Mg2TaON2 (P63/mmc) by r2SCAN meta-GGA => shear modulus 158 GPa, Young's modulus (Y) 381 GPa
Ni2GaGe (Fm-3m) by r2SCAN meta-GGA => shear modulus 28 GPa, Young's modulus (Y) 80 GPa
Nb2MoSe (P4mm) by r2SCAN meta-GGA => shear modulus 42 GPa, Young's modulus (Y) 105 GPa
Na2CuZrO4 (C2/m) by r2SCAN+U => shear modulus 60 GPa, Young's modulus (Y) 150 GPa
InGeS (P3m1) by r2SCAN+rVV10 => shear modulus 17 GPa, Young's modulus (Y) 43 GPa
MnFeCo4 (P3m1) by r2SCAN meta-GGA => shear modulus 107 GPa, Young's modulus (Y) 269 GPa
KInBr2 (P21/m) by r2SCAN+rVV10 => shear modulus 4 GPa, Young's modulus (Y) 12 GPa
IrBe2 (Cmcm) by r2SCAN+rVV10 => shear modulus 129 GPa, Young's modulus (Y) 324 GPa
Mn2FeAl (Imm2) by r2SCAN meta-GGA => shear modulus 77 GPa, Young's modulus (Y) 186 GPa
IrGaGe (P4mm) by r2SCAN meta-GGA => shear modulus 64 GPa, Young's modulus (Y) 168 GPa
Bi8Fe5Cr3O24 (P1) by r2SCAN+U => shear modulus 68 GPa, Young's modulus (Y) 170 GPa
KNa5V2O2S6 (Pna21) by DFT (PBEsol) => shear modulus 10 GPa, Young's modulus (Y) 28 GPa
LiBiGeS4 (P4/nnc) by r2SCAN+rVV10 => shear modulus 17 GPa, Young's modulus (Y) 40 GPa
CuNb3O8 (Ibam) by r2SCAN meta-GGA => shear modulus 65 GPa, Young's modulus (Y) 174 GPa
La2NiSe2S2 (I4/mmm) by r2SCAN meta-GGA => shear modulus 41 GPa, Young's modulus (Y) 106 GPa
Be3GePN5 (P1) by r2SCAN meta-GGA => shear modulus 175 GPa, Young's modulus (Y) 416 GPa
RuWO4 (P21212) by r2SCAN+U => shear modulus 137 GPa, Young's modulus (Y) 348 GPa
V2P2O7 (C2/c) by r2SCAN meta-GGA => shear modulus 66 GPa, Young's modulus (Y) 168 GPa
RaSn2 (P-3m1) by r2SCAN meta-GGA => shear modulus 21 GPa, Young's modulus (Y) 53 GPa
Ba15SrBi8Al8O48 (F-43m) by r2SCAN meta-GGA => shear modulus 94 GPa, Young's modulus (Y) 232 GPa
HgGaAsCl2 (Fddd) by r2SCAN meta-GGA => shear modulus 9 GPa, Young's modulus (Y) 25 GPa
MgCoO2 (P3m1) by r2SCAN meta-GGA => shear modulus 48 GPa, Young's modulus (Y) 130 GPa
Be2Si2C3 (P42/nmc) by r2SCAN meta-GGA => shear modulus 201 GPa, Young's modulus (Y) 457 GPa
CaInGaO4 (Pnma) by r2SCAN meta-GGA => shear modulus 82 GPa, Young's modulus (Y) 211 GPa